GGA-PBE gives a (112̄0) slab of hexagonal InCu₂Sb in P6̄m2 (10.5 Å thick) an E_vac − EF of 4.43 eV.
GGA-PBEsol gives the (010) surface of C54 TiSi2 in Fddd (4.1 Å film) a surface energy of 2.19 J/m^2.
GGA-PBE gives monoclinic ordered Sn₀.₅Si₀.₅O₂ in C2 a hole effective mass mh* harmonically averaged over directions of 2.259 m_0.
GGA-PBE gives an Au-for-Cu substitution in rhombohedral Cu₂Al₃ in R3̄m (x_Au = 7.14%) a lattice parameter a of 2.853 angstrom, a c of 31.04 angstrom, a mean dopant-site bond length (CN = 12) of 2.785 angstrom and a volumetric strain based on volume per atom of 1.432 %.
PBE+D3(BJ) predicts that a 2D slab of tellurite (tellurium dioxide) (N = 2 layers) has a mean nearest-neighbour distance of 1.938 angstrom, a thickness d from the bottommost to the topmost atom of 10.06 angstrom and a mean interlayer d-spacing of 6.010 angstrom.
SCAN gives a (110) slab of NaCl-type aluminum arsenide (13.0 Å thick) an E_vac − EF of 4.80 eV.
GGA-PBEsol predicts that a neutral Cu vacancy in 2H-copper indium oxide in P6₃/mmc (supercell size: 32 atoms, reference: pure elements) has a formation energy of 1.25 eV.
r²SCAN predicts that Y4P2SeS2 in P-42m (remark: doubtful: it includes the strain energy of another functional's geometry) has a formation energy of -1.54 eV/atom.
GGA-PBEsol predicts that a neutral Ni vacancy (site 2 of 2) in orthorhombic CoNi₃Si₈ in Cmmm (supercell size: 24 atoms, reference: pure elements) has a formation energy of 2.76 eV.
LDA predicts that a Sn-for-Sb substitution in a sheet of Bi₂Sb₂SeTe₅ (1/4 substitution) (remark: doubtful: the moment doesn't fit the electron count, so bands are partly filled on this k-mesh) has a calculated largest energy gap near the Fermi level of 0.383 eV and a calculated energy separation between the highest filled and lowest empty states of 0.000 eV.
PET-OMat-S (machine-learned potential) gives a Mg-for-Li substitution in ilmenite-type lithium niobate (1/8 substitution) a ΔE_sub of -1.19 eV.
LDA+SOC predicts that orthorhombic ZrV₂Si₆ in C222 (remark: doubtful: it includes the strain energy of another functional's geometry) has a formation energy of -0.52 eV/atom.
GGA-PBEsol gives a neutral Li-on-S antisite in triclinic Li₂Sb₂Se₃S in P1 (supercell size: 32 atoms, reference: pure elements) a formation energy of 1.13 eV.
GGA-PBE gives a (112̄0) slab of rhombohedral LaScH₄ in R3̄m (3.7 Å thick) a density of states within about 0.2 eV of the Fermi energy of 0.425 states/eV per atom.
SevenNet-l3i5 (machine-learned potential) gives rhombohedral Nb₆Fe₇ in R3̄m a formation energy of -0.17 eV/atom.
GGA-PBE gives a (112̄0) slab of wurtzite zinc telluride in P6₃mc (8.7 Å thick) a conduction band minimum below the vacuum level of 3.41 eV. When ZnTe (zincblende, F-43m) is measured, the electron affinity is 3.53 eV (300 K).